DFT results

Cs2Zr9C9 (space group P4/nmm), no spin by r2SCAN+rVV10 → density ρ 4.57 g cm⁻³, cohesive energy per atom 7.06 eV per atom, electronic density of states at the Fermi level N(E$_F$) 0.186 per eV per atom
MoTe2 (space group P21/m) by r2SCAN+D4 → density ρ 7.39 g cm⁻³, decomposition energy (negative if stable) 15 meV/atom, electronic density of states at the Fermi level N(E$_F$) 0.20 per eV per atom [measured: density 7.67 g/cm³ (β, monoclinic)]
Li3InGa2O6 (space group C2/m) by r2SCAN+rVV10 → density ρ 5.45 g cm⁻³, decomposition energy (negative if stable) 39 meV/atom, cohesive energy per atom 4.68 eV per atom
tetragonal Ba$_3$Ta$_4$O$_{12}$ (space group P4/mmm, tetragonal) by r2SCAN → density ρ 8.34 g cm⁻³, decomposition energy (negative if stable) 24 meV/atom, cohesive energy per atom 7.00 eV per atom, electronic density of states at the Fermi level N(E$_F$) 0.19 per eV per atom
tetragonal CeCmO$_4$ (space group P4/nmm, tetragonal) by r2SCAN → density ρ 9.38 g cm⁻³, decomposition energy (negative if stable) 6 meV/atom, cohesive energy per atom 6.55 eV per atom, electronic density of states at the Fermi level N(E$_F$) 0.26 per eV per atom
Tm13Te20 (space group P2/m) by r2SCAN+rVV10 → density ρ 7.17 g cm⁻³, decomposition energy (negative if stable) 23 meV/atom, electronic density of states at the Fermi level N(E$_F$) 0.19 per eV per atom
cubic PtBiSb (space group P2$_1$3, cubic) by r2SCAN → density ρ 11.94 g cm⁻³, decomposition energy (negative if stable) 12 meV/atom, cohesive energy per atom 3.89 eV per atom, electronic density of states at the Fermi level N(E$_F$) 0.18 per eV per atom
rhombohedral YAu$_3$Te$_3$ (space group R$\bar{3}$, rhombohedral) by r2SCAN+rVV10 → density ρ 9.46 g cm⁻³, decomposition energy (negative if stable) 148 meV/atom, cohesive energy per atom 3.78 eV per atom
InGaAs2 (space group P-42c) by r2SCAN → density ρ 5.45 g cm⁻³, decomposition energy (negative if stable) 17 meV/atom, cohesive energy per atom 3.14 eV per atom
hexagonal PbBe$_4$TiO$_7$ (space group P6$_3$mc, hexagonal) by r2SCAN → density ρ 5.82 g cm⁻³, decomposition energy (negative if stable) 23 meV/atom, cohesive energy per atom 6.06 eV per atom
tetragonal Ba$_2$Zn$_3$Ga$_5$ (space group P$\bar{4}$m2, tetragonal) by r2SCAN+rVV10 → density ρ 6.28 g cm⁻³, decomposition energy (negative if stable) 34 meV/atom, cohesive energy per atom 2.88 eV per atom, electronic density of states at the Fermi level N(E$_F$) 0.39 per eV per atom
rhombohedral Sc$_2$ZrW$_2$ReOs$_2$ (space group R$\bar{3}$m, rhombohedral) by r2SCAN → density ρ 13.06 g cm⁻³, cohesive energy per atom 6.97 eV per atom, electronic density of states at the Fermi level N(E$_F$) 0.57 per eV per atom
orthorhombic Sr$_3$Be$_2$ZnSi$_3$ (space group Cmcm, orthorhombic) by r2SCAN → density ρ 3.55 g cm⁻³, decomposition energy (negative if stable) 28 meV/atom, cohesive energy per atom 3.56 eV per atom, electronic density of states at the Fermi level N(E$_F$) 0.20 per eV per atom
trigonal HfZr$_2$C$_3$ (space group P$\bar{3}$m1, trigonal) by r2SCAN → density ρ 8.53 g cm⁻³, decomposition energy (negative if stable) 3 meV/atom, cohesive energy per atom 7.79 eV per atom, electronic density of states at the Fermi level N(E$_F$) 0.13 per eV per atom
cubic UCo$_{15}$Ga$_{16}$ (space group Fm$\bar{3}$m, cubic), NSP calculation by r2SCAN → density ρ 9.50 g cm⁻³, cohesive energy per atom 3.85 eV per atom, electronic density of states at the Fermi level N(E$_F$) 0.833 per eV per atom
monoclinic VF$_4$ (space group P2$_1$/c, monoclinic) by r2SCAN+rVV10 → density ρ 3.50 g cm⁻³, decomposition energy (negative if stable) -37 meV/atom, cohesive energy per atom 4.83 eV per atom [measured: density 3.15 g/cm³ (293 K, pyknometry), cohesive energy 4.63 eV per atom (heats of formation)]
tetragonal Mg$_5$O$_4$Te (space group P$\bar{4}$2$_1$m, tetragonal) by r2SCAN → density ρ 3.19 g cm⁻³, decomposition energy (negative if stable) 236 meV/atom, cohesive energy per atom 4.57 eV per atom
BaGe (space group P21/c) by r2SCAN → density ρ 5.30 g cm⁻³, decomposition energy (negative if stable) 61 meV/atom, cohesive energy per atom 3.61 eV per atom
orthorhombic Pb$_3$SnO$_5$ (space group Pmc2$_1$, orthorhombic) by r2SCAN → density ρ 8.61 g cm⁻³, decomposition energy (negative if stable) 65 meV/atom, cohesive energy per atom 4.29 eV per atom
orthorhombic Cd$_2$SiO$_4$ (space group Pnma, orthorhombic) by r2SCAN → density ρ 5.75 g cm⁻³, decomposition energy (negative if stable) -10 meV/atom, cohesive energy per atom 4.67 eV per atom
B-V2O5 (space group C2/c) by r2SCAN+U → density ρ 4.23 g cm⁻³, decomposition energy (negative if stable) 49 meV/atom [measured: V2O5 (Pmmn): density 3.35 g/cm³ (298 K)]
NaV2O5 (space group C2/m) by r2SCAN → density ρ 3.31 g cm⁻³, decomposition energy (negative if stable) 10 meV/atom, cohesive energy per atom 5.64 eV per atom [measured: NaV2O5 (α', Pmn21): density 3.42 g/cm³ (directly measured density)]
trigonal Lu$_3$AgCu$_2$S$_6$ (space group P31m, trigonal) by PBEsol → density ρ 6.70 g cm⁻³, decomposition energy (negative if stable) 14 meV/atom
SrGa4O7 (space group P63/m) by r2SCAN → density ρ 5.34 g cm⁻³, decomposition energy (negative if stable) 5 meV/atom, cohesive energy per atom 5.05 eV per atom
hexagonal Ni$_3$GaSb (space group P$\bar{6}$m2, hexagonal) by r2SCAN → density ρ 8.81 g cm⁻³, decomposition energy (negative if stable) -11 meV/atom, cohesive energy per atom 4.18 eV per atom, electronic density of states at the Fermi level N(E$_F$) 0.46 per eV per atom [measured: Ni3GaSb (ε, hexagonal, P63/mmc): density 8.56 g/cm³ (calculated from lattice parameters, X-ray density)]
tetragonal Ca$_2$TaSbO$_7$ (space group P$\bar{4}$m2, tetragonal) by r2SCAN → density ρ 5.86 g cm⁻³, decomposition energy (negative if stable) 19 meV/atom, cohesive energy per atom 5.97 eV per atom
monoclinic Cd$_3$Zn$_7$Cl$_{16}$ (space group P2$_1$/m, monoclinic) by r2SCAN+rVV10 → density ρ 3.61 g cm⁻³, decomposition energy (negative if stable) 34 meV/atom, cohesive energy per atom 2.70 eV per atom
hexagonal NbWC$_2$ (space group P6$_3$/mmc, hexagonal) by r2SCAN → density ρ 11.62 g cm⁻³, cohesive energy per atom 7.59 eV per atom, electronic density of states at the Fermi level N(E$_F$) 0.494 per eV per atom
rhombohedral CdAl$_2$S$_4$ (space group R3m, rhombohedral) by r2SCAN+rVV10 → density ρ 3.59 g cm⁻³, cohesive energy per atom 4.08 eV per atom [measured: CdAl2S4 (thiogallate, I-4): density 3.06 g/cm³]
hexagonal W$_2$Pt$_2$C (space group P6$_3$/mmc, hexagonal) by r2SCAN → density ρ 18.91 g cm⁻³, decomposition energy (negative if stable) 95 meV/atom, cohesive energy per atom 7.17 eV per atom, electronic density of states at the Fermi level N(E$_F$) 0.59 per eV per atom
Nb5WPb2 (space group P4mm) by r2SCAN → density ρ 10.61 g cm⁻³, cohesive energy per atom 5.59 eV per atom, electronic density of states at the Fermi level N(E$_F$) 1.016 per eV per atom
Mn2Al3Si (space group C2), no spin by r2SCAN → density ρ 4.87 g cm⁻³, cohesive energy per atom 3.78 eV per atom, electronic density of states at the Fermi level N(E$_F$) 1.278 per eV per atom